{"compound": "CSe", "space_group": "Pnma", "method": "PBEsol+D3(BJ)", "remark": "doubtful: it relaxed to a cell whose proportions differ from the given one's by over 8%", "electron effective mass [m₀]": 0.83}
{"compound": "Hf₅ScRh₄", "space_group": "P4/mmm", "method": "PET-OMat-S (machine-learned potential)", "lowest zone-center optical phonon frequency (negative if imaginary) [cm⁻¹]": 36.95}